TiAlLa3S7 in P63, neutral vacancy on the S sublattice (VS), 6c site (0.1, 0.58, 0.28), under S-rich conditions | r2SCAN | unrelaxed defect formation energy 4.33 eV | net moment change 0.0 μ_B
TaMg2N3 in C2/m, vacancy on the N sublattice (VN), Wyckoff 8j, x = 0.25, y = 0.17, z = 0.27 | r2SCAN with HSE06 band edges (remark: further charges may be stable) | zero-phonon line energy E_ZPL for capture of a hole by the defect with charge +2 1.14 eV | reorganisation energy λ for hole capture by a centre of charge +2 0.59 eV | average phonon energy for hole capture in charge state +2 55 meV | lower limit of the Huang-Rhys parameter for hole capture at q = +2 10.7 | classical nonradiative hole-trapping barrier (defect charge +2 before capture) 0.13 eV | PL band maximum ħω_max for radiative capture of a VBM hole in charge state +2 0.55 eV
CaC2O4 (001) surface in Pmna, outermost layer CaO, subsurface 2 O, from the bulk band edges | HSE06 | electron affinity (EA) 1.6 eV
Cu3PSe4 in I-42m, Cr atom occupying a Cu lattice site (CrCu), crystallographic site 4d, (x, y, z) = (0, 0.5, 0.25) | r2SCAN with HSE06 band edges | number of unpaired electrons (q = +1) 4 | number of unpaired electrons (q = 0) 5
BeLi2F4 (21-31) surface in R-3, outermost layer Li, subsurface Li and 3 F | r2SCAN | Li surface-atom displacement along the outward normal, referenced to the slab center -0.76 Å
alpha-Al2O3 in R-3c, complex of interstitial O and a F atom occupying an O lattice site (O_i–F_O) | r2SCAN (remark: the host may rearrange around F_O–O_i(+2); the host may rearrange around F_O–O_i(+1)) | (+/2+) defect level above the top of the valence band 0.24 eV
Li4P2S6 in P-3m1, As on S's site, site 6i at 0.23 0.77 0.24 | r2SCAN with HSE06 band edges | (−/0) defect level above the top of the valence band 1.80 eV | (−/0) defect level below the bottom of the conduction band 1.92 eV
Al0.75Ti0.25B2 in P6/mmm, random alloy | r2SCAN | average Al–B nearest-neighbor distance 2.38 Å | average Ti–B nearest-neighbor distance 2.39 Å
beta-MoSi2 in P6222, (10-10) surface, ending in Mo over 2 Si, from the bulk band edges | HSE06 | electron affinity (EA) 3.0 eV
Al2Li3 (01-12) surface in R-3m, outermost layer Li, subsurface Li and Al and, on the other side, outermost layer Li, subsurface Al | r2SCAN | mean surface energy γ 0.88 J/m^2 | mean direction-averaged surface stress (tensile positive) 0.3 N/m
MgCa2As2 in Cmc21, La atom occupying a Ca lattice site (LaCa), site at 0 0.2 0.34, multiplicity 4, Wyckoff letter a | r2SCAN+rVV10 with HSE06 band edges | (0/+) defect level above the top of the valence band 1.87 eV | (0/+) defect level below the bottom of the conduction band 0.02 eV
chalcopyrite AlCuSe2 (110) surface in I-42d, outermost layer AlCuSe2, subsurface AlCuSe2, from the bulk band edges | HSE06 | electron affinity (EA) 3.7 eV